[Boltzmann equation in r2SCAN] TiSn2O6 [P42/mnm]: share of the lattice thermal conductivity that is tunnelling between modes at 300 K by the Boltzmann equation in r2SCAN = 2.84 %, ratio of the best direction's lattice thermal conductivity to the worst's at 300 K by the Boltzmann equation in r2SCAN = 1.19, lattice thermal conductivity in r2SCAN at 300 K in the worst direction = 17.6 W/(m K), mean width of the phonons, as a share of their frequency, at 300 K by the Boltzmann equation in r2SCAN = 1.43 %, mean lattice thermal conductivity at 300 K by the Boltzmann equation in r2SCAN = 18.79 W/(m K)
[r2SCAN] (101̄1) hexagonal Laves phase TaCr₂ surface, no spin: surface energy = 3.65 J/m2